the reactant complex of the gas-phase oxidative addition Cu(acac) + CH3CH2I → Cu(C2H5)(acac)I (singlet; acac: acetylacetonate) was studied in ωB97X-D3(BJ), where its C-I internuclear distance for the bond broken in going from reactants to products equals 2.14 angstrom, its Mayer bond order (MBO) of the C–I bond cleaved during the reaction equals 1.00, its distance between the Cu and C atoms that become bonded in the reaction equals 3.35 angstrom, its Mayer bond order of the new Cu–C bond made by the reaction equals 0.00, its distance between the Cu and I atoms that become bonded in the reaction equals 2.45 angstrom and its Mayer bond order of the new Cu–I bond made by the reaction equals 0.63.